First-principles data

rSCAN predicts that a neutral interstitial nitrogen atom in ZrTiCSe (P6̄m2) (32 atoms per supercell) has a density of electronic states g(E) within roughly 0.4 eV on either side of the Fermi level of 0.304 states/eV per atom.

r2SCAN gives lutetium substituting for gold in TiAu₂ (I4/mmm) (1 in every 18 substituted) a density of electronic states g(E) within roughly 0.4 eV on either side of the Fermi level of 0.560 states/eV per atom, a spin polarisation of the electronic states near the Fermi level of 42.49 %, a cell spin magnetic moment of 8.58 Bohr magnetons and a highest spin magnetic moment among all atomic sites of 0.946 Bohr magnetons.

PBEsol predicts that sodium substituting for cobalt in L12 TaCo₃ (1 in every 24 substituted) has a density of electronic states g(E) within roughly 0.4 eV on either side of the Fermi level of 1.106 states/eV per atom, a spin polarisation of the electronic states near the Fermi level of -3.35 % and a highest spin magnetic moment among all atomic sites of 0.144 Bohr magnetons.

HSE12s gives a neutral interstitial carbon atom in Cu₃AsTe₄ (I4̄2m) (32 atoms per supercell) a density of electronic states g(E) within roughly 0.4 eV on either side of the Fermi level of 0.231 states/eV per atom.

optPBE-vdW gives zinc substituting for copper (next to 8 Cu) in β1-Cu₃Al (x_Zn = 4.17%) a density of electronic states g(E) within roughly 0.4 eV on either side of the Fermi level of 0.277 states/eV per atom.

r2SCAN gives Pb substituting for Sn in K2TiSnO6 (P4mm) (1 in 4) (remark: doubtful) a density of electronic states g(E) within roughly 0.4 eV on either side of the Fermi level of 0.370 states/eV per atom and a cell spin magnetic moment of 7.999 Bohr magnetons.

r2SCAN+rVV10 predicts that CaPd₇ (Fm3̄m) has a density of electronic states g(E) within roughly 0.4 eV on either side of the Fermi level of 1.099 states/eV per atom.

HSE12 predicts that Y8C3N (R-3m) has a density of electronic states g(E) within roughly 0.4 eV on either side of the Fermi level of 0.383 states/eV per atom.